SiWO<sub>4</sub> [Cmmm], (100) face, film thickness 9.5 Å by PBEsol → work function φ 5.32 eV
rhombohedral bismuth, (0001) face, film thickness 15.5 Å by LDA → work function φ 4.32 eV; vs observed: Bi (R-3m): work function 4.22 eV (photoelectric)